First-principles data

* 8-layer stack of H-MoTe2 in AbA BcB CaC AbA BcB CaC AbA BcB stacking, sites labeled bottom to top, uppercase for anions and lowercase for cations: optB86b-vdW (remark: not checked against measurements) lattice constant (fixed at the monolayer value) 3.518 Å, binding energy per interface between layers 24.98 meV/Å^2, electrostatic potential jump from the vacuum below to the vacuum above -395.0 mV, out-of-plane 2D polarisation (positive upwards) -3.497 pC/m
* hexagonal wurtzite Zn0.67Mg0.33O with 2.08% oxygen deficiency in the form of uncompensated vacancies, 0 GPa, Zn32Mg16O47 quasirandom supercell, single configuration: PBEsol (remark: not checked against measurements) static k value perpendicular to the c-axis at fixed strain 8.35, static dielectric constant along c at fixed strain 9.32
* cubic LiRhAl2 (Fm-3m, no. 225), monocrystalline with (111) top facet, current flow in the plane of that facet and normal to [10-1], zero surface specularity: r2SCAN + a Boltzmann size-effect model (remark: not checked against measurements; its bulk resistivity comes from a calculation that missed its lab check) thin-film resistivity at 295 K and 5 nm thickness 17.0 uOhm cm, thin-film resistivity at 295 K and 10 nm thickness 12.7 uOhm cm, thin-film resistivity at 295 K and 20 nm thickness 10.5 uOhm cm
* chlorine-terminated Si(001)-2×1 surface, in-plane strain −3.0% (positive = tensile), reaction C (second layer) + Si (top layer) → C (top layer) + Si (second layer) (direct exchange between the top two layers; the two bonded atoms swap places directly, with no adatom or vacancy to help), in-plane supercell area 2.22 nm²: transition-state theory on HSE06-D3(BJ)//r2SCAN+rVV10 (remark: not checked against measurements) log10 k (k in s⁻¹) at 400 °C -15.2, log10 k (k in s⁻¹) at 600 °C -8.6, log10 k (k in s⁻¹) at 800 °C -4.4, log10 k (k in s⁻¹) at 1000 °C -1.6
* (110)-oriented silicon with hydrogen surface termination outside the reaction site, band of the antisymmetric B-H stretch of BH2 bonded to Si (one mode per cell) at the reacting site after the step BH3(g) → BH2* + H* (at two bonded surface atoms (bare Si and bare Si)), 1.3 nm² per periodic cell: rev-vdW-DF2 (remark: the product may have lower forms) mean length of the bonds involved in the stretch 1.199 Å
* clean (110) facet of W, reaction Ru(acac)2(CO)2 → C12H13O6Ru* + H* (by C-H scission; Ru(acac)2(CO)2 = bis(acetylacetonato)dicarbonylruthenium), in-plane cell area 1.48 nm²: optB88-vdW//r2SCAN+rVV10 (remark: not checked against measurements) reaction energy from the separated reactants to the adsorbed products -4.37 eV
* an isolated pair of neutral K and Ba atoms, lowest electronic state found, spin-unrestricted: scalar-relativistic r2SCAN ⟨S**2⟩ at r = 0.25 Å 0.78, ⟨S**2⟩ at r = 0.3 Å 1.76, ⟨S**2⟩ at r = 0.35 Å 1.76, ⟨S**2⟩ at r = 0.4 Å 0.76, ⟨S**2⟩ at r = 0.45 Å 0.76, ⟨S**2⟩ at r = 0.5 Å 0.76
* clean (111) facet of Pt, HfCl4 adsorbed on a full inhibitor layer of 3-hexyne (bound by hexyne → C6H9* + ½ H2; 3.0 per nm²), less one molecule per cell,, in-plane cell area 1.67 nm²: optB88-vdW//r2SCAN+rVV10 (remark: not checked against measurements) adsorption energy of the intact molecule, negative when bound -1.21 eV